Calculated properties

Q: What does GGA-PBEsol give for the (010) surface of Cs2OsO2F4 [C2/m] (9.5 Å film)?
A: The ionization energy is 4.79 eV.

Experimentally, SiO2 (amorphous) has an ionisation energy of 9.4 eV.
Q: What does HSE give for a (001)-oriented alpha-cristobalite SiO2 surface (8.8 Å film)?
A: The ionization energy is 9.29 eV.

Task: estimate the DFT-LDA result for the (010) surface of CaAg2GeF8 [Cmmm] (7.6 Å film).
Answer: ionization energy 6.62 eV

Q: What does GGA-PBEsol give for a (010)-oriented Sr3As2 surface [Immm, no. 71] (6.0 Å film)?
A: The ionization energy is 2.96 eV.

Q: What does HSE give for a slab model of the (10-10) surface of LiTl2TiCl6 (about 12 Å thick (on the ordered crystal's own axes), with Br for the outermost Cl)?
A: The ionization energy is 5.85 eV.

Q: What does r²SCAN give for the (100) surface of ScAgSe2 [P212121] (7.9 Å film)?
A: The ionization energy is 5.84 eV.

Q: What does SOGGA give for a (100)-oriented AgInGeO4 surface [I-4, no. 82] (5.4 Å film)?
A: The ionization energy is 6.66 eV.

Q: What does r²SCAN+D3(BJ) give for a nanosheet of SnPt2O6 [C2/m, no. 12] (2 layers)?
A: The ionization energy is 7.36 eV.

Q: What does r²SCAN give for the (001) surface of Bi2SO6 [C2/c] (7.8 Å film)?
A: The ionization energy is 6.35 eV.

Task: estimate the HSE result for a (100)-oriented K2SnBr4 surface [C2/m, no. 12] (12.4 Å film).
Answer: ionization energy 6.81 eV

Q: What does HSE give for a (001)-oriented BaSiSe3 surface [C2/m, no. 12] (10.7 Å film)?
A: The ionization energy is 5.57 eV.

Q: What does r²SCAN+D3(BJ) give for a nanosheet of AgP2BiSe6 [R-3, no. 148] (1 layer) (remark: doubtful)?
A: The ionization energy is 5.83 eV.

Q: What does MS0 give for a (11-20)-oriented MgBiO3 surface [R-3, no. 148] (5.6 Å film)?
A: The ionization energy is 6.72 eV.

Q: What does r²SCAN+D3(BJ) give for a sheet of Sn3Ge2S5Se5 [Cm] (1 layer) (remark: doubtful)?
A: The ionization energy is 6.15 eV.

Q: What does GGA-PBEsol give for neutral selenium on the gallium site (Se_Ga) (next to 1 Ga, 1 S and 2 Se) in a sheet of ordered GaSe0.5S0.5 (32-atom cell) (remark: doubtful)?
A: The ionization energy is 5.46 eV.

Task: estimate the r²SCAN result for a nanosheet of ordered ZrS1.5Se0.5.
Answer: ionization energy 6.48 eV